Simulation summary

Pr$_6$Fe$_{13}$Ag (space group I4/mcm, tetragonal) was studied in r2SCAN, where its mean Bader basin volume (Pr) equals 25.8 Å³, its mean Bader basin volume (Fe) equals 15.0 Å³ and its mean Bader basin volume (Ag) equals 34.5 Å³.

TlCrTeO$_6$ (space group P$\bar{3}$1c, trigonal) was studied in r2SCAN, where its mean Bader charge (Tl) equals 1.76 e, its mean Bader charge (Cr) equals 1.89 e, its mean Bader charge (Te) equals 3.41 e and its mean Bader charge (O) equals -1.18 e.

Hf3Ti3Sn (space group P63/m) was studied in r2SCAN, where its mean Bader basin volume (Hf) equals 22.7 Å³, its mean Bader basin volume (Ti) equals 14.8 Å³ and its mean Bader basin volume (Sn) equals 27.2 Å³.

Within r²SCAN+rVV10, KNaRuCl$_6$ (space group P$\bar{3}$1c, trigonal) is found to have a mean Bader basin volume (K) of 21.3 Å³, a mean Bader basin volume (Na) of 9.2 Å³, a mean Bader basin volume (Ru) of 12.5 Å³ and a mean Bader basin volume (Cl) of 33.1 Å³.